First-principles data

| Formula | Symmetry | Method | Result | experimental value |
|---|---|---|---|---|
| Pt2 Sc1 Sn2 V1 | Pmn2_1, No. 31 | r²SCAN | effective hole mass parallel to a 1.7 m_0; hole eff. mass (c direction) 3.1 m_0; b-axis hole mass mh,b 3.9 m_0 | - |
| Cs1 H1 O6 P2 | P-1, No. 2 | r²SCAN | effective mass of holes at 5° to the c-axis 19 m_0 | - |
| Ac3 S8 Tl3 U1 | R-3m, No. 166 | r2SCAN+rVV10 | valence-band hole effective mass within the ab plane 2.1 m_0; hole eff. mass (c direction) 8.0 m_0 | - |
| Cd1 Te1 | P6_3/m, No. 176 | r2SCAN+rVV10 | valence-band hole effective mass within the ab plane 1.7 m_0; hole eff. mass (c direction) 0.21 m_0 | Cd1 Te1 (F-43m): hole mass 0.63 m_e, hole mass 0.72 m_e |
| Bi2 Mg1 O5 | Pbca, No. 61 | r²SCAN | effective hole mass parallel to a 5.6 m_0; hole eff. mass (c direction) 6.2 m_0; b-axis hole mass mh,b 11 m_0 | - |
| CoPO4 | Pna21 | r2SCAN+U | b-axis hole mass mh,b 16 m_0; effective hole mass parallel to a 16 m_0; hole eff. mass (c direction) 28 m_0 | - |
| C13H11F6N4P | P2_1/m, No. 11 | r2SCAN+rVV10 | b-axis hole mass mh,b 2.1 m_0; hole eff. mass (c direction) 2.2 m_0 | - |
| C12H9O3PSe | R3c, No. 161 | r2SCAN+rVV10 | valence-band hole effective mass within the ab plane 26 m_0; hole eff. mass (c direction) 2.5 m_0 | - |